Computed values

formula	symmetry	system	method	result	measured
Cr7O12	R3c	-	r2SCAN+U	volume per atom 10 Å³/atom	-
RbTc2O3F3	Fdd2	-	r2SCAN+rVV10	calculated lowest direct bandgap 1.15 eV	-
plumbous fluoride	P6_3mc	-	HSE06	total magnetic moment per atom 0.0 μB/atom	-
cadmium oxyorthosilicate	P4/nmm	-	r2SCAN	E_form -1.9 eV/atom	-
B2P3	Cm	-	r2SCAN+rVV10	E_form -0.4 eV/atom	-
CoNbSe2	P2_1/c	-	r2SCAN+rVV10	total magnetic moment per atom 0.0 μB/atom	-
Ba3Sn2O4Te3	R3m	-	DD-r2SCANH with spin-orbit coupling	calculated VBM–CBM gap 2.9 eV	-
Th5Pt2In4	Pbam	-	PBEsol, at 300 K with vibrations	PBEsol volume at room temperature including vibrational effects 25.98 Å³/atom	-
silver(I) periodate	I4_1/a	-	r2SCAN	ρ 5.82 g/cm3; ΔE vs. competing phases 147 meV/atom; cohesion energy 2.71 eV/atom	density = 5.57 g/cm³
Li6LaSb3	R-3m	-	r2SCAN+rVV10	E_form -0.9 eV/atom	-
YScCo2Ge4	Amm2	no spin	r2SCAN	E_form -0.5 eV/atom	-
HfTc2Sb	Fm-3m	-	r2SCAN+rVV10	E_form -0.4 eV/atom	-
LiGaSi2O6	Pma2	temperature: 1200	PET-MAD corrected by r2SCAN	average coefficient of linear thermal expansion between 300 K and 1200 K from MD simulations using a DFT-corrected machine-learning potential 1.5 ppm/K; thermal expansion anisotropy (max − min over the cell axes) from 300 K to 1200 K in MD with a DFT-corrected potential 7.6 ppm/K; magnitude of the mean linear thermal expansion coefficient from 300 to 1200 K 1.5 ppm/K	-
Hf5GeC4	P63/mmc	-	PBE	compression modulus 193 GPa	-
La2NiZrO6	P2_1/c	-	PBE	volume per atom 13 Å³/atom	-
BaCuCoO3	C2/c	-	r2SCAN	spin polarisation of the current along its most favourable direction 0.0 %; maximum altermagnetic spin splitting 0.00 eV; mean altermagnetic band splitting 0.000 eV; energy gain of the most stable altermagnetic configuration over the lowest non-altermagnetic one -1.5 meV per magnetic atom	-
La2Ir3Si3	I-4m2	-	PBE	total magnetic moment per atom 0.0 μB/atom	-
LiCaN	Pnma	-	r2SCAN	high-frequency dielectric constant ε∞ (r2SCAN) 5.27	-
Ca3Ni	Pnma	-	PBE	volume per atom 30 Å³/atom	-
Si5O7Cl6	C2	-	r2SCAN	ρ 1.74 g/cm3; ΔE vs. competing phases 13 meV/atom; cohesion energy 5.19 eV/atom	-
Mg3Zr2Sb3	P6_3/mcm	-	PBE	E_form -0.4 eV/atom	-
Cs3CdCl5	I4/mcm	-	r2SCAN+rVV10	total magnetic moment per atom 0.0 μB/atom	-
ferric niobate	P2_12_12	transition: Néel	r2SCAN+rVV10 fit to orders	θCW (fit to energies of magnetic configurations) -864 K; magnon band width W_mag (fit to spin configurations) 79 meV; spin-wave velocity vsw from exchange constants fitted to different magnetic orders 29.6 km/s	FeNbO4 (monoclinic, P2/c): Curie-Weiss temperature = -122 K (fit above 60 K, minor α-Fe2O3 impurity, Curie-Weiss fit)
La2MgFeO6	P2_1/c	-	PBE	ρ 6.37 g/cm3; ΔE vs. competing phases -40 meV/atom; cohesion energy 6.03 eV/atom; total DOS at the Fermi energy 0.30 per eV per atom	-